First-principles data

Sr6AsN (C2/m); r2SCAN meta-GGA; lowest optical-branch frequency at the BZ center (negative for an imaginary mode) 53.15 cm⁻¹
GdTeCl (P4/nmm); HSE06 hybrid DFT; lowest optical-branch frequency at the BZ center (negative for an imaginary mode) 62.36 cm⁻¹
SrCaCl2 (R-3m); HSE06 hybrid DFT; lowest optical-branch frequency at the BZ center (negative for an imaginary mode) 62.66 cm⁻¹
Sr₃Ca₃CoCu₂Al₃ (Cm), at 1 GPa; PET-OMat-S (machine-learned potential); lowest optical-branch frequency at the BZ center (negative for an imaginary mode) 70.57 cm⁻¹
ordered MoSn₁.₅Ge₀.₅ (Fmm2), in the Mo₂Sn₃Pb lattice; HSE06 hybrid DFT; lowest optical-branch frequency at the BZ center (negative for an imaginary mode) 95.79 cm⁻¹
ordered Mg₀.₂₅Zn₀.₇₅S₀.₅Se₀.₅ (R3m), +1% strain applied along the [0001] axis; DFT (PBEsol); lowest optical-branch frequency at the BZ center (negative for an imaginary mode) 43.81 cm⁻¹; average high-frequency dielectric constant 6.113; static refractive index n(0) averaged over directions 2.473; optical birefringence (extraordinary minus ordinary) -0.010
GaAl₂As₃ (I4̄m2), -2.4% biaxial strain parallel to (110); DFT (PBEsol); lowest optical-branch frequency at the BZ center (negative for an imaginary mode) 74.35 cm⁻¹; average lattice thermal conductivity at 300 K 36.54 W m⁻¹ K⁻¹; basal-plane (⊥ c) lattice thermal conductivity at T = 300 K 40.08 W m⁻¹ K⁻¹; lattice thermal conductivity (κxx + κyy + κzz)/3 at 300 K with one isotope per element 36.88 W m⁻¹ K⁻¹
Mg₃Cd₃Se₅Te (P3m1); r2SCAN meta-GGA; lowest optical-branch frequency at the BZ center (negative for an imaginary mode) 22.26 cm⁻¹
In₃AlN₃Sb (Pmm2); DFT (PBEsol); lowest optical-branch frequency at the BZ center (negative for an imaginary mode) 69.33 cm⁻¹
RhPdCuAl (F4̄3m); HSE06 hybrid DFT; lowest optical-branch frequency at the BZ center (negative for an imaginary mode) 180.2 cm⁻¹
RaMgPH (P3m1), +0.5% biaxial strain in the (0001) plane; r2SCAN meta-GGA; lowest optical-branch frequency at the BZ center (negative for an imaginary mode) 119.9 cm⁻¹; average high-frequency dielectric constant 6.690; static refractive index n(0) averaged over directions 2.587; optical birefringence (extraordinary minus ordinary) -0.078
BaPdPt₂O₆ (Cmmm), in the SrPdPt₂O₆ lattice; MACE-MPA-0 (machine-learned potential); lowest optical-branch frequency at the BZ center (negative for an imaginary mode) 69.65 cm⁻¹
Na3AgF3Br (Pm-3m); HSE06 hybrid DFT; lowest optical-branch frequency at the BZ center (negative for an imaginary mode) -103.2 cm⁻¹
ordered Ca₂Pd₂Zn₀.₅Cd₀.₅ (C2/m); r2SCAN meta-GGA; lowest optical-branch frequency at the BZ center (negative for an imaginary mode) 63.54 cm⁻¹
Sn₂TiO₄ (P3̄m1); HSE06 hybrid DFT; lowest optical-branch frequency at the BZ center (negative for an imaginary mode) -213.6 cm⁻¹
W₃VSi₂C₆ (P3m1), at 5 GPa; DFT (PBEsol); lowest optical-branch frequency at the BZ center (negative for an imaginary mode) 26.54 cm⁻¹
In₄Al₂AsSb₅ (P3m1), +2% biaxial strain parallel to (0001); r2SCAN meta-GGA; lowest optical-branch frequency at the BZ center (negative for an imaginary mode) 26.09 cm⁻¹
InBiO₄ (P2/c), (001) plane strained biaxially by +3%, remaining dimensions unchanged; r2SCAN meta-GGA; lowest optical-branch frequency at the BZ center (negative for an imaginary mode) 103.3 cm⁻¹
SrW₂O₆ (C2/m), -1.5% biaxial strain parallel to (001); r2SCAN meta-GGA; lowest optical-branch frequency at the BZ center (negative for an imaginary mode) 108.7 cm⁻¹
LiK2Rb2F5 (C2/m); r2SCAN meta-GGA; lowest optical-branch frequency at the BZ center (negative for an imaginary mode) -198.0 cm⁻¹; average high-frequency dielectric constant 2.014; static refractive index n(0) averaged over directions 1.419
CsScO₂ (R3̄m); PET-MAD-S 1.6 (machine-learned potential); lowest optical-branch frequency at the BZ center (negative for an imaginary mode) 72.69 cm⁻¹; average lattice thermal conductivity at 300 K 6.997 W m⁻¹ K⁻¹; basal-plane (⊥ c) lattice thermal conductivity at T = 300 K 7.432 W m⁻¹ K⁻¹; κL along the c axis at 300 K 6.127 W m⁻¹ K⁻¹; lattice thermal conductivity (κxx + κyy + κzz)/3 at 300 K with one isotope per element 6.997 W m⁻¹ K⁻¹
AgNi₂VS₄ (P4̄2m); DFT (PBEsol); lowest optical-branch frequency at the BZ center (negative for an imaginary mode) 64.92 cm⁻¹
WSTe (P3̄m1); optB88-vdW; lowest optical-branch frequency at the BZ center (negative for an imaginary mode) 21.61 cm⁻¹
RuCo₂Ag (P3m1); MACE-MPA-0 (machine-learned potential); lowest optical-branch frequency at the BZ center (negative for an imaginary mode) 59.78 cm⁻¹
In₂SnSe₄ (C2/m); DFT (PBEsol); lowest optical-branch frequency at the BZ center (negative for an imaginary mode) 46.78 cm⁻¹
Mo₂Ru₂CoIrSi₆ (Fmm2), sheared by +1.2% between the [010] and [001] axes; PET-OMAD-S (machine-learned potential); lowest optical-branch frequency at the BZ center (negative for an imaginary mode) 123.9 cm⁻¹
LuC₃O₆H₃ (R3m); DFT (PBEsol); lowest optical-branch frequency at the BZ center (negative for an imaginary mode) 141.5 cm⁻¹; average high-frequency dielectric constant 3.236; static refractive index n(0) averaged over directions 1.799; optical birefringence (extraordinary minus ordinary) -0.008
LiSr₂AgSb₂ (P6̄m2); BEEF-vdW; lowest optical-branch frequency at the BZ center (negative for an imaginary mode) 35.91 cm⁻¹
zinc tin nitride (ZnSnN₂) (R3m); r2SCAN meta-GGA; lowest optical-branch frequency at the BZ center (negative for an imaginary mode) 95.23 cm⁻¹; average lattice thermal conductivity at 300 K 48.40 W m⁻¹ K⁻¹; basal-plane (⊥ c) lattice thermal conductivity at T = 300 K 56.24 W m⁻¹ K⁻¹; lattice thermal conductivity (κxx + κyy + κzz)/3 at 300 K with one isotope per element 57.15 W m⁻¹ K⁻¹
TiAuGa₂ (P4/mmm), in the TiAuAl₂ lattice; DFT (PBEsol); lowest optical-branch frequency at the BZ center (negative for an imaginary mode) 89.12 cm⁻¹
Pd5Pb (R32); PET-OMat-S (machine-learned potential); lowest optical-branch frequency at the BZ center (negative for an imaginary mode) 56.13 cm⁻¹
CaPdAg₄ (F4̄3m), -0.5% biaxial strain parallel to (111); DFT (PBEsol); lowest optical-branch frequency at the BZ center (negative for an imaginary mode) 33.85 cm⁻¹